In4AlN5 (R-3m) / GGA-PBE / calculated lowest direct bandgap: 0.638 eV